Computed values

With r2SCAN, we obtain for AsIn2P (space group Pmn21) a minimum optical phonon frequency ω_min at the Γ point (imaginary modes negative) of 52.42 cm^-1, a Tr(κL)/3 at 300 K of 35.43 W m⁻¹ K⁻¹ and an isotopically pure lattice thermal conductivity κ_pure at 300 K, averaged over x, y and z of 35.53 W m⁻¹ K⁻¹.
Calculations on the potassium thallium sulfide KTlS5 (space group Cm) (lattice fixed to that of RbTlS5) with DD-PBE0 yield a theoretical minimum vertical band gap of 3.196 eV.
With HSE06, we obtain for chromium diarsenide (CrAs2) (space group C2/m) (under uniaxial strain of +4.5% in the [001] direction) a cell volume per atom of 15.1 Å3/atom.
With r2SCAN, we obtain for MgZnTe2 (space group Pmc21) (+1.2% biaxial strain in the (100) plane) a length of lattice vector a of 4.384 angstrom, a cell parameter along the b axis of 7.819 angstrom, a length of lattice vector c of 7.381 angstrom, a ρ of 4.526 g/cm³, a mean NN distance of 2.700 angstrom and a d_min(Mg–first shell) of 2.788 angstrom.